When trigonal TiSiC2 (space group P3m1) (+3% biaxial strain in the (0001) plane) is calculated with MACE-MPA-0+D3(BJ) (machine-learned potential), the volume per atom is 12.1 Å³ per atom.
We ran PET-OMAD-S (machine-learned potential) on trigonal Al6NP3Sb2 (space group P3m1) (at 6 GPa) and found that its volume per atom is 19.7 Å³ per atom.
When orthorhombic YLaO3 (space group Pnma) (started as Pna21) is calculated with LAK (remark: doubtful: it includes the strain energy of another functional's geometry), the heat of formation is -3.86 eV/atom.
When monoclinic Mo2WGeSi5 (space group Cm) is calculated with r²SCAN, the heat of formation is -0.33 eV/atom.
When orthorhombic Ru3WO8 (space group Pmmm) is calculated with PET-MAD-S 1.6 (machine-learned potential) (remark: without LO-TO splitting), the top zone-centre optical mode is 722 cm⁻¹.
When ScTiO3 (space group Pm-3m) (at 4 GPa) is calculated with MACE-MPA-0 (machine-learned potential), the lowest q = 0 optical phonon frequency ν_opt (minus sign if imaginary) is -282.1 cm⁻¹.
When monoclinic SnGe2Se3 (space group Cm) is calculated with SevenNet-0 (machine-learned potential), the volume per atom is 26.1 Å³ per atom.
We ran PET-OMAD-S (machine-learned potential) on orthorhombic In3NPAs (space group Imm2) and found that its volume per atom is 22.5 Å³ per atom.
We ran PBE on hexagonal TiGe (space group P6_3mc) (on the lattice of SnGe) (remark: doubtful) and found that its mh* (harmonic average over directions) is 1.225 m_e.
When PbTi2SiO6 (space group P4/mmm) is calculated with PBE, the calculated band-gap energy is 1.56 eV.
We ran PBE on TlGaSe2 (space group I222) (+3% uniaxial strain along [010], other dimensions held) and found that its electron effective mass is 0.25 m_e.
We ran MACE-MPA-0 (machine-learned potential) on monoclinic In2GeSiO7 (space group Cm) and found that its volume per atom is 12.9 Å³ per atom.
We ran PW91 on La2MnSiO6 (space group P-1) (remark: not the ground state; doubtful: it includes the strain energy of another functional's geometry) and found that its heat of formation is -2.92 eV/atom.
We ran PBEsol on tetragonal AgAl2Sr (space group P4/mmm) and found that its bulk elastic modulus is 55 GPa.
We ran PBE on tetragonal LuCaBaAsO6 (space group P4_2/mmc) (remark: doubtful) and found that its mh* (harmonic average over directions) is 1.297 m_e.
We ran SCAN on HfSi2O6 (space group C222) (remark: doubtful: it includes the strain energy of another functional's geometry) and found that its heat of formation is -3.23 eV/atom.
We ran PBE on rhombohedral Al2NP (space group R3m) (+1.5% biaxial strain in the (0001) plane) and found that its strain perpendicular to the (0001) plane is -0.612 %.
When monoclinic BiNa6SbO8 (space group P2) (-4.5% biaxial strain in the (100) plane) is calculated with HSE06@PBE, the calculated min. direct gap is 3.015 eV.
Experiment gives TiPbO3 (P4mm) a = 3.899, c = 4.153 Å (tetragonal perovskite, 298 K) and a density of 7.9 g/cm³ (single crystal). When tetragonal perovskite TiPbO3 is calculated with PBEsol, the lattice constant a is 3.862 angstrom, the crystallographic density Dx is 7.927 g/cm^3, the average nearest-neighbor distance ⟨dNN⟩ is 1.991 angstrom and the longest O–neighbour distance in the first coordination sphere is 1.967 angstrom.
We ran SevenNet-l3i5 (machine-learned potential) on MgSiNi3 (space group Pm-3m) and found that its elastic stiffness c11 is 223.5 GPa, its elastic stiffness c12 is 2.17 GPa and its elastic stiffness c44 is -3.06 GPa.
We ran PBE on monoclinic MnGeS2 (space group C2/m) (on the lattice of MnSnS2) and found that its max. atomic spin moment ms is 4.310 μ_B.
We ran HSEsol on monoclinic AlGaSc2S6 (space group Cm) and found that its calculated band-gap energy is 1.51 eV.
When a sheet of Pb2SSe is calculated with SCAN (remark: doubtful), the ionization potential (IP) is 4.50 eV.
When cubic Co4CrTi (space group F-43m) (-1.5% biaxial strain in the (001) plane) is calculated with PBEsol, the magnetization M is 1.07 μ_B/atom.